DFT results

Formula & Space group & Method & CBM effective mass [m₀] \\
\hline
Y₂Sc₃InN₆ & C2/m & PBEsol & 0.32 \\
CsRbBrI & I4/mmm & revPBE & 0.35 \\